DFT results

At the DFT (r2SCAN) level, the C-F pair (C(O)–F(O)) in β-gallia (C2/m) (charge -1, on the O site with 4 Ga at 1.87 to 2.07 Å and the O site with 3 Ga at 1.84 to 1.94 Å, atom: C with 4 Ga at 1.89 to 1.94 Å, part of the defect) shows a net Bader charge on C in the ground state of -1.50 e.

According to B2GP-PLYP-D3(BJ)//ωB97X-D3(BJ), the polar dissociation of an isolated PtCl2(CO) molecule to PtCl(CO)⁺ and Cl⁻ by electron impact (remark: not checked against measurements) has a thermodynamic threshold (T = 0 K) of 8.86 eV.